First-principles data

## sulfur (P3221), under 1 GPa
r²SCAN+D3(BJ) results
reciprocal of the direction-averaged inverse hole effective mass: 1.327 m0

## Sc5GaN6 (C2/m), +3% biaxial strain in the (001) plane
DFT-r2SCAN results
reciprocal of the direction-averaged inverse hole effective mass: 0.417 m0
mean in-plane stress σ_∥ (positive = tensile): 13.44 GPa

## ordered ZnS0.5Se0.5 (Cm)
DFT (LDA) results
reciprocal of the direction-averaged inverse hole effective mass: 0.382 m0

## MgBeZn4Se6 (P3m1)
GLLB-SC results
reciprocal of the direction-averaged inverse hole effective mass: 0.400 m0